r2SCAN predicts that TaNbAs2 in Pc has a frequency of the highest optical mode at Γ in the computed cell of 287.0 cm⁻¹ and an excess enthalpy over a mechanical mixture of I41md TaAs and I41md NbAs of -1.725 meV atom⁻¹.
PBEsol gives LuScTi$_4$Co$_6$ in I4/mmm (remark: doubtful: the cells may be in different spin or electronic states, so their differences needn't come from the stated change) a frequency of the highest optical mode at Γ in the computed cell of 299.1 cm⁻¹.
HSE06 gives MgCuAgSiSe4 in I-4 a frequency of the highest optical mode at Γ in the computed cell of 418.1 cm⁻¹ and an excess enthalpy over a mechanical mixture of I-42m MgCu$_2$SiSe$_4$ and I-42m MgAg$_2$SiSe$_4$ of 4.506 meV atom⁻¹.
SevenNet-0+D3(BJ) (machine-learned potential) predicts that As4SeS3Cl4 in Cm (remark: doubtful: it relaxed to a cell whose proportions differ from the given one's by over 8%) has a frequency of the highest optical mode at Γ in the computed cell of 326.9 cm⁻¹ and an excess enthalpy over a mechanical mixture of P21/m AsSCl and P21/m AsSeCl of -6.632 meV atom⁻¹.
SevenNet-l3i5 (machine-learned potential) gives Ti2NbCoIr2Al6 in Amm2 (remark: doubtful: it relaxed to a cell whose proportions differ from the given one's by over 8%) a frequency of the highest optical mode at Γ in the computed cell of 382.0 cm⁻¹ and an excess enthalpy over a mechanical mixture of Cmmm Ti$_3$CoIr$_2$Al$_6$ and Cmmm Nb$_3$CoIr$_2$Al$_6$ of -3.930 meV atom⁻¹.
PET-OMat-S (machine-learned potential) gives Co$_2$HfGe$_2$ in I4/mmm a frequency of the highest optical mode at Γ in the computed cell of 349.3 cm⁻¹.
r2SCAN predicts that SrCaAlTaO$_6$ in F-43m has a frequency of the highest optical mode at Γ in the computed cell of 895.7 cm⁻¹.
PBEsol predicts that Tl$_3$In$_2$P$_3$S$_3$ in Pmm2 has a frequency of the highest optical mode at Γ in the computed cell of 328.0 cm⁻¹ and an excess enthalpy over a mechanical mixture of Pmm2 In$_5$P$_3$S$_3$ and Pmm2 Tl$_5$P$_3$S$_3$ of 9.667 meV atom⁻¹.